* amorphous ternary oxide containing indium and zinc in a mole ratio of 2 to 1, O atom (of a hydroxyl; neighbours In at 2.18 Å (which has 5 O), In at 2.30 Å (6 O), In at 2.63 Å (6 O); H at 0.978 Å; 0.98 Å from the defect) at interstitial H (charge +1; as a hydroxyl; nearest metals Zn at 2.7 Å, In at 2.7 Å, In at 2.9 Å, Zn at 3.0 Å and In at 3.2 Å): r2SCAN with a full core hole (remark: such values missed their lab check; a learned potential made the glass) chemical shift of the O K absorption edge onset vs. the same atom with the defect absent 1.94 eV, O K-edge absorption centroid shift relative to the same atom without the defect 0.86 eV
* initially clean bixbyite In2O3(111) with 6.8 adsorbed H atoms per nm², surface area of 1.78 nm² per cell: r2SCAN+rVV10 (remark: a rebuilt layer, which a real surface needn't reach; electrons probably enter the slab's conduction band, so it's sensitive to the cell and method) broken back-bond count per simulation cell 13
* amorphous In-Ga oxide (In:Ga = 1:5), In atom (neighbours O at 2.07, 2.09, 2.10, 2.11 and 2.33 Å; nearest metal Ga at 2.99 Å; 2.66 Å from the defect) at interstitial H (charge +1; as a hydroxyl; nearest metals Ga at 2.3 Å, In at 2.4 Å, Ga at 2.5 Å, In at 2.7 Å and Ga at 2.8 Å): LAK on r2SCAN geometries (remark: such values missed their lab check, which had only other elements; a learned potential made the glass) indium-115 quadrupolar coupling C_Q 217 MHz, EFG tensor asymmetry 0.32
* isolated slab of 6 cation layers cleaved from bulk Fm-3m fluorite CeO2 parallel to (100), ε_xx = ε_yy = +2%, clean slab: r2SCAN+rVV10 (remark: this method missed its lab check) percentage change from bulk in the separation of cation layers 1 and 2 (labelled from the surface inwards, mean of upper and lower faces) 1.2 %, percentage change from bulk in the separation of cation layers 2 and 3 (labelled from the surface inwards, mean of upper and lower faces) 0.5 %, percentage change from bulk in the separation of cation layers 3 and 4 (labelled from the surface inwards, mean of upper and lower faces) 0.3 %
* monoclinic HfO2 [P21/c], Si on Hf's site next to Sn on Hf's site, charge -1, spin 1/2, about C1 symmetry, nucleus: Sn with 6 O at 2.05 to 2.44 Å, part of the defect and with the most spin: PBEsol on HSE06 geometries (remark: this charge is never the stable one) atomic spin population (Voronoi partitioning) 0.361 electrons
* clean Rh(111), surface Rh atom (bonded to 9 Rh, and to N of the adsorbate; 0.1 Å above the adsorbate-free surface's top heavy atom; one of 2 alike) beside the adsorbed product of the step NH2* → NH* + H* (earlier: NH2 is adsorbed alone), coverage 1.01 × 10¹⁴ cm⁻²: r2SCAN+rVV10 (remark: the product may have lower forms) minimum Rh–Rh bond length 2.65 Å, maximum Rh–Rh bond length 2.74 Å, interatomic distance of the Rh-N bond (substrate to adsorbate) 1.97 Å
* amorphous Al2O3 on amorphous InGaZnO4, O atom (bonded to 3 Al at 1.77 to 1.95 Å; 2.9 Å from the defect's centre; 2.7 Å into the amorphous Al2O3 from the interface) at an O vacancy with added S (charge 0; 5.3 Å into the amorphous Al2O3 from the interface) in a stack: PBEsol ΔSCF on HSE06 geometries (remark: atoms' shifts narrowly missed their lab check; one small model of the interface) core-level shift (CLS) of O 1s from its mean binding energy inside the pristine (defect-free) amorphous Al2O3 -0.39 eV, initial-state O 1s CLS vs. the mean line of the defect-free a-Al2O3 interior -0.25 eV, ΔBE(O 1s), final-state component, w.r.t. avg. BE inside defect-free a-Al2O3 -0.14 eV
* Si(110), with one H on each top Si atom, etch step (*Si)(*SiH)2SiH + H2O2(g) → (*Si)(*SiH)SiH(OH) + *SiH(OH) (H2O2 breaking the Si-Si chain bond), 1.25 nm² cell: r2SCAN+rVV10 (remark: not checked against measurements) product energy relative to the separated reactants -4.08 eV
* Ru [P63/mmc, No. 194], Zr randomly substituted for Ru, defect-to-lattice-site ratio 3.1:100: PBEsol closest Zr···Zr contact 2.79 Å, minimum interatomic distance r_min for Zr-Ru pairs 2.60 Å, closest Ru···Ru contact 2.54 Å
* polar orthorhombic (Pca21) Hf0.5Zr0.5O2 with Lu on 6.25% of the cation sites and compensating vacancies on 1.56% of the O sites, (001)-oriented film at 0% epitaxial strain, biaxial, one Hf15Zr15Lu2O63 special quasirandom structure, uniform switching through the Pbcm phase, oxygen ions passing through the cation planes: LDA (remark: not checked against measurements) activation barrier for ferroelectric switching 154.0 meV per formula unit, ΔE between final and initial polarization states, E_final − E_initial, with dopants kept on their original sites 2.6 meV per formula unit, P_s along c (ΔP/2) 66.4 μC/cm²
* Ni at the coincidence interface of Ir(111) with Ta-terminated WC-type TaN(0001), one solute atom per 1.02 nm², matched at 16:13 surface cells, rotated by 13.9°, TaN strained by 2.7% and 2.7%: PBEsol (remark: not checked against measurements; an idealized interface, with no sites tried inside the TaN) minimum segregation energy over all sites, relative to a substitutional site in bulk Ir (negative if bound) -0.38 eV
* amorphous ternary oxide containing indium and zinc in a mole ratio of 1 to 2, O atom (bonded to 1 In and 3 Zn; 2.77 Å from the defect) at interstitial H (charge -1; as H on metal; nearest metals Zn at 1.7 Å, Zn at 1.7 Å, Zn at 2.6 Å, Zn at 2.7 Å and Zn at 2.9 Å): r2SCAN (remark: not checked against measurements; a learned potential made the glass; usually not the lowest form at this charge; includes a lasting rearrangement of the glass; without the cell's charged background, about 0.2 eV higher per unit of positive charge; with the core hole its sign may differ) ΔE_B(O 1s, initial state) with respect to the pristine-film O average -0.11 eV, O 1s BE shift (initial state only, same atom, defective minus pristine) -0.19 eV
* a-InGaZnO4 model prepared by cooling at 270 K/ps, O atom (bonded to 2 In and 2 Ga; 3.16 Å from the defect) at an O vacancy with one H 4.0 Å away (charge -1; as H on metal; the missing O was bonded to 2 In and 1 Ga; the metals nearest to the vacant site are Zn at 1.7 Å, In at 2.0 Å, In at 2.5 Å, Zn at 3.0 Å and Ga at 3.5 Å): r2SCAN (remark: not checked against measurements; a learned potential made the glass; it may ionize in a larger cell; metals trap two of the electrons, and in HSE06 such forms are almost never as stable as charge +1; without the cell's charged background, about 0.2 eV higher per unit of positive charge; with the core hole its sign may differ) ΔE_B(O 1s, initial state) with respect to the pristine-film O average 0.51 eV, O 1s BE shift (initial state only, same atom, defective minus pristine) 0.06 eV
* SiO2/Si(001) (biaxial strain: 1.5%, compressive), O atom (bonded to 2 Si at 1.60 to 1.71 Å with an angle of 140°; 3.0 Å from the defect's centre; 1.8 Å into the amorphous SiO2 from the interface) at interstitial O (charge -1; spin moment 1 μB; 4.1 Å into the amorphous SiO2 from the interface) in a stack: PBEsol ΔSCF on HSE06 geometries (remark: atoms' shifts narrowly missed their lab check; one small model of the interface; includes a wider rearrangement of the stack; atoms move off their sites; a lower structure may be missing; not converged with the cell's size) initial-state O 1s CLS vs. the mean line of the defect-free a-SiO2 interior -0.92 eV
* amorphous ternary oxide containing indium and gallium in a mole ratio of 2 to 1, H atom (of a hydroxyl; nearest O at 0.983 and 1.82 Å; its O has Ga at 1.93 Å (which has 5 O), In at 2.21 Å (6 O), Ga at 2.34 Å (5 O)) at interstitial H (charge +1; as a hydroxyl; nearest metals Ga at 2.4 Å, In at 2.6 Å, Ga at 2.8 Å, Ga at 2.9 Å and In at 3.0 Å): LAK on r2SCAN geometries (remark: such values missed their lab check, which had only other elements; a learned potential made the glass) electric quadrupole coupling constant C_Q of the ²H nucleus 0.236 MHz, EFG tensor asymmetry 0.09
* a-InGaZnO (In:Ga:Zn = 2:1:1), O atom (bonded to 1 Ga and 2 Zn; to 2 Ga and 2 Zn without the defect; 2.79 Å from the defect) at an O vacancy (charge 0; the missing O was bonded to 1 In, 2 Ga and 1 Zn; nearest metals Ga at 1.6 Å, Ga at 1.6 Å, In at 2.2 Å, Zn at 2.4 Å and In at 3.7 Å): r2SCAN (remark: not checked against measurements; a learned potential made the glass; with the core hole its sign may differ) ΔE_B(O 1s, initial state) with respect to the pristine-film O average 0.28 eV, O 1s BE shift (initial state only, same atom, defective minus pristine) -0.03 eV
* Pt(111)/wz-Al0.67Sc0.33N(0001)/Pt(111) heterostructure under short-circuit conditions, 8 cation planes thick, ordered alloy with zigzag chains of the rarer cation, fcc Pt strained to fit the film, abrupt single-domain model, with 1 N removed and 1 O added for each outermost cation at its top interface, polarized away from the top interface: PBEsol on r2SCAN+rVV10 geometries (remark: the same calculation in HSE06 missed its lab check) electron SBH at the interface on the tail side of the polarization vector 1.52 eV, φ_Bn at the interface where P points from the film into the electrode 1.87 eV, E_F − E_V at the interface that the polarisation points away from 1.37 eV, hole Schottky barrier height with polarization pointing toward the interface 1.03 eV
* wet-chemical Ge-Si bond oxidation in SiGe (GeH3-SiH3 cluster) by aqueous H2O2 containing HF, 3 more explicit waters, c(etchant) = 1 mol/L, etchant preassembled, oxidation in multiple steps: LC-ωPBE-D3(BJ)/SMD//B3LYP-D4 (remark: this method missed its lab check; no saddle was found, so a constrained structure stands in for it; in ωB97M-V/SMD it lies below a neighboring minimum, so is no barrier from that side) Gibbs free energy of the first transition state (Si-O bond formation) relative to the separated reactants at 25 °C 112.5 kJ mol⁻¹
* amorphous ternary oxide containing indium and zinc in a mole ratio of 5 to 1, In atom (bonded to 5 O; 3.30 Å from the defect) at an O vacancy (charge +2; the missing O was bonded to 2 In and 1 Zn; nearest metals Zn at 2.3 Å, In at 2.5 Å, In at 2.9 Å, Zn at 3.2 Å and In at 3.2 Å): HSE06 on r2SCAN geometries (remark: such values missed their lab check, which had only other elements; a learned potential made the glass) indium-115 quadrupolar coupling C_Q 134 MHz
* clean Ag(111), ordered monolayer of the phosphonic acid C4H11O3P (R-PO(OH)2 → RPO3* + H2, R = butyl), grafting density 4.63 molecules/nm², 1 per simulation cell: BEEF-vdW on rev-vdW-DF2 geometries (remark: this kind of calculation missed its lab check; such changes were mostly too negative) WF shift vs. uncoated substrate 0.74 eV
* rock salt GaN with Li on 4.17% of the cation sites and Si on 8.33% of the cation sites, stress-free, one quasi-random Ga42Si4Li2N48 cell: HSE06 on r2SCAN+rVV10 geometries (remark: this method missed its lab check) theoretical bandgap energy (counting any defect levels) 2.0 eV
* clean C54-TiSi2(001), C atom (bonded to N and 3 C; C-N 1.49 Å, C-C 1.53 to 1.54 Å) of intact adsorbed W(NtBu)2(NMe2)2, coverage 0.64 × 10¹⁴ cm⁻²: r2SCAN+rVV10 (remark: the thin slab distorts; the surface is metastable, as it has a lower form; partly dissociated, with a bond stretched by over 18%; a bond of the surface opens) Δz above the uppermost heavy atom of the adsorbate-free surface 3.3 Å
* decomposition of chemisorbed or physisorbed HCO to surface-bound CO and H on Al/Ru-terminated RuAl(110): harmonic transition-state theory on r2SCAN+rVV10//rev-vdW-DF2 (remark: the same calculation in rev-vdW-DF2 missed its lab check on barriers; the slab's lower magnetic state isn't used) base-10 logarithm of the forward reaction rate constant in s⁻¹ at 200 °C 8.5, base-10 logarithm of the forward reaction rate constant in s⁻¹ at 300 °C 9.4, base-10 logarithm of the forward reaction rate constant in s⁻¹ at 400 °C 10.0, lg(k_rev/s⁻¹) at 300 °C, site-normalised, unit coverages -0.7
* hydroxylated w-ZnO(0001) with a bridging OH coverage of 5.6 nm⁻², O atom (bonded to C; 4.7 Å above the adsorbate-free surface's top heavy atom) of intact adsorbed Mo(CO)6, coverage 0.92 × 10¹⁴ cm⁻²: r2SCAN+rVV10 (remark: the slab has an unscreened polarization field; a bond of the surface opens) r(O-C) 1.15 Å
* antipolar Pbca phase of Hf0.5Zr0.5O2 with Al and Ta substituted on 6.25% and 6.25% of the cation sites, respectively, in-plane cell vectors of the polar phase's (001) plane scaled by -2% biaxial strain, own orientation of lowest energy, one special quasi-random Hf14Zr14Al2Ta2O64 cell: LDA (remark: not checked against measurements) shortest pseudocubic lattice parameter 4.859 Å, intermediate pseudocubic lattice constant 5.089 Å, largest pseudocubic lattice parameter 5.163 Å
* 4H-SiC, O_i-P_Si complex, 4H polytype, charge -1, Cs symmetry, local vibrational mode: the highest of 5, mostly of atoms other than the defect's O and P, in a phonon gap: PBEsol at r2SCAN's lattice (remark: its lab check passed, but had no case like this) ν_harm 697 cm-1
* bare tetragonal SrTiO3(001), TiO2-ended, ordered monolayer of the phosphonic acid C6H7O3P (R-PO(OH)2 → RPO3H* + H*, R = phenyl, H* on a surface anion), grafting density 3.3 molecules/nm², 1 per simulation cell: r2SCAN+rVV10 on rev-vdW-DF2 geometries (remark: this kind of calculation missed its lab check; such changes were mostly too negative) work function change upon coating (vacuum level shift, no band bending) -1.05 eV
* (101) surface of α-cristobalite SiO2 with 4.9 Q³ silanols/nm², band of the bend of OH bonded to Si (one mode per cell) at the reacting site after the step O-H* + Ir(EtCp)(cod) → O-Ir(cod)* + EtCpH (cod = 1,5-cyclooctadiene), in-plane cell area of 1.6 nm²: rev-vdW-DF2 (remark: such values missed their lab check in r2SCAN+rVV10; the product may have lower forms) ν̃_harm 1047 cm-1
* polar orthorhombic (Pca21) Hf0.5Zr0.5O2 with Ca on 6.25% of the cation sites and Ta on 12.5% of the cation sites, stress-free, one quasi-random Hf13Zr13Ta4Ca2O64 cell, single domain, axis 1 the long one and 3 along the polarization as counted from fluorite: LDA (remark: not checked against measurements) elastic stiffness constant C11 394 GPa, elastic stiffness constant C22 385 GPa, elastic stiffness constant C33 362 GPa, elastic stiffness constant C23 132 GPa, elastic stiffness constant C13 127 GPa, elastic stiffness constant C12 161 GPa
* gaseous YCl2(NMe2), name: dichloro(dimethylamido)yttrium: ωB97M-V//ωB97X-D3(BJ) Y 5s contribution to the orbital occupied by the extra electron at the optimized anion geometry 45 %, Y 4d contribution to the orbital occupied by the extra electron at the optimized anion geometry 28 %, fraction of the relaxed anion's excess-electron orbital outside the occupied free-atom shells 24 %, rms radius of the added electron's orbital at the anion equilibrium geometry 2.3 Å
* W [Pm-3n, No. 223], vacancy-assisted Re migration, replacing tungsten, with a tungsten-site vacancy as its partner: PBEsol on r2SCAN geometries (remark: not checked against measurements) migration energy along [100] 3.04 eV, upper limit on the migration energy for diffusion in all three dimensions 3.24 eV, E_saddle,max (solute hops) − E_min (solute–vacancy pair) 3.04 eV, vacancy–solute binding energy, positive for attraction 0.05 eV
* CCHCH2CHCCH2CH2CO adsorbed on the Pt (111) facet: rev-vdW-DF2 shortest C-Pt distance (adsorbate C, surface Pt) 1.97 Å, maximum C-C bond length within the adsorbate 1.53 Å, internal C-O bond length of the adsorbate 1.21 Å